Within r2SCAN+rVV10, a Ru atom (in O4Ru; bonded to 4 O, and to Si and 2 Ti of the surface) of reacted RuO4 (split into O3Ru (on Si and Ti) and O (on Si and Ti)) on bare (001) surface of C54-TiSi₂ (surface concentration Γ = 0.64 nm⁻²) (remark: the thin slab distorts; the surface is metastable, as it has a lower form; other products may be lower) is found to have a smallest bond length d(Ru–O) of 2.01 angstrom, a d_max(Ru–O) of 2.16 angstrom, an adsorbate–surface Ru–Si bond length of 2.36 angstrom, a shortest Ru(adsorbate)–Ti(surface) bond length of 2.52 angstrom, a d_max(Ru–Ti_surf) of 3.43 angstrom and a height h above the top non-H atom of the adsorbate-free slab of 1.0 angstrom.

Within r²SCAN, an O atom (bonded to 1 In and 2 Ga; 2.76 Å from the defect) at interstitial H (charge -1; as a hydroxyl; nearest metals Ga at 2.5 Å, Ga at 2.5 Å, In at 2.5 Å, In at 2.6 Å and In at 2.7 Å) in non-crystalline In-Ga oxide of metal composition In:Ga = 3:1 (remark: such values missed their lab check; a learned potential made the glass; metals trap two of the electrons, and in HSE06 such forms are almost never as stable as charge +1) is found to have a C_Q(¹⁷O) of 5.75 MHz and a quadrupole asymmetry parameter η of 0.55.

Within ωB97X-D3(BJ), gaseous PbI2⁻ (doublet, anion of: lead diiodide) is found to have a harmonic vibrational frequency of mode 1 of 3 (ascending order) of 38 cm^-1, a harmonic vibrational frequency of mode 2 of 3 (ascending order) of 141 cm^-1 and a harmonic vibrational frequency of mode 3 of 3 (ascending order) of 149 cm^-1.

Within ωB97M(2)//PBE0-D3(BJ), the gas-phase reaction HfMe4 + NH3 → HfMe3(NH2) + CH4 (remark: not checked against measurements; the barrier from the reactants' complex may be much higher) is found to have an enthalpy of activation at 298 K (one step, relative to separated reactants) of 33.0 kJ mol⁻¹.